Crystal & Space group & System & Method & Result \\
\hline
KNb3O8 & Cmcm & (100) surface, ending in KNb3O8 over KNb3O8 & r2SCAN & K surface-atom displacement along the outward normal, referenced to the slab center -0.26 Å; Nb surface-atom displacement along the outward normal, referenced to the slab center 0.00 Å \\
cubic MgIrPdSn & F$\bar{4}$3m & (100)-oriented surface, top layer half a plane of MgSn, then IrPd & r2SCAN & Mg surface-atom displacement along the outward normal, referenced to the slab center -0.15 Å; Sn surface-atom displacement along the outward normal, referenced to the slab center -0.14 Å \\
monoclinic SrSiS$_3$ & C2/m & (11$\bar{1}$)-oriented surface, top layer S, then S and SiS & r2SCAN & S surface-atom displacement along the outward normal, referenced to the slab center -0.04 Å \\
BaCa2P2 & P-3m1 & (10-11) surface, ending in Ca over P & r²SCAN+rVV10 & Ca surface-atom displacement along the outward normal, referenced to the slab center -0.13 Å \\
SrMg9Al2 & I41/amd & (110) surface, ending in half a plane of SrMg over 2 Mg & r2SCAN & Sr surface-atom displacement along the outward normal, referenced to the slab center -0.34 Å; Mg surface-atom displacement along the outward normal, referenced to the slab center -0.18 Å \\
rock-salt zirconium monocarbide & - & (110)-oriented surface, top layer half a plane of ZrC, then ZrC & r2SCAN & C surface-atom displacement along the outward normal, referenced to the slab center -0.19 Å; Zr surface-atom displacement along the outward normal, referenced to the slab center -0.20 Å \\
LaNiRhSbP & P4/nmm & (100) surface, ending in LaNiRhSbP over LaNiRhSbP & r2SCAN & La surface-atom displacement along the outward normal, referenced to the slab center -0.16 Å; Ni surface-atom displacement along the outward normal, referenced to the slab center -0.41 Å; Rh surface-atom displacement along the outward normal, referenced to the slab center -0.05 Å; Sb surface-atom displacement along the outward normal, referenced to the slab center 0.21 Å; P surface-atom displacement along the outward normal, referenced to the slab center 0.14 Å \\
A15 Ti3Ir & Pm-3n & (110) surface, ending in half a plane of Ti over Ti and Ir & r2SCAN & Ti surface-atom displacement along the outward normal, referenced to the slab center -0.40 Å \\
Sc2ZrCu & P4/mmm & (100) surface, ending in half a plane of Sc over ZrCu & r2SCAN & Sc surface-atom displacement along the outward normal, referenced to the slab center -0.14 Å \\
monoclinic Y$_2$BiO$_5$ & P2$_1$/c & (102)-oriented surface, top layer half a plane of Y, then YBi & r2SCAN & Y surface-atom displacement along the outward normal, referenced to the slab center -0.23 Å \\
monoclinic As$_2$TeSe$_2$ & C2/m & (201)-oriented surface, top layer Se, then Se and AsTe & r²SCAN+rVV10 & Se surface-atom displacement along the outward normal, referenced to the slab center -0.02 Å \\
Bi-IV & Cmce & (001) surface, ending in half a plane of Bi over Bi & r²SCAN+rVV10 & Bi surface-atom displacement along the outward normal, referenced to the slab center -0.79 Å \\
orthorhombic SrSn$_2$Se$_3$ & Immm & (101)-oriented surface, top layer half a plane of SrSe, then SnSe & r²SCAN+rVV10 & Sr surface-atom displacement along the outward normal, referenced to the slab center -0.02 Å; Se surface-atom displacement along the outward normal, referenced to the slab center -0.01 Å \\
tetragonal Zr$_2$CuSb$_3$ & P$\bar{4}$m2 & (100)-oriented surface, top layer half a plane of ZrSb$_2$, then ZrCuSb & r2SCAN & Zr surface-atom displacement along the outward normal, referenced to the slab center -1.04 Å \\
CaMg5As4 & P-3m1 & (10-10) surface, ending in half a plane of Mg2As2 over half a plane of Mg2As2 and CaMg & r2SCAN & Mg surface-atom displacement along the outward normal, referenced to the slab center -0.43 Å; As surface-atom displacement along the outward normal, referenced to the slab center -0.34 Å \\
hexagonal Mg$_5$Rh$_2$ & P6$_3$/mmc & (0001)-oriented surface, top layer half a plane of Mg, then 3 Mg & r2SCAN & Mg surface-atom displacement along the outward normal, referenced to the slab center -0.11 Å \\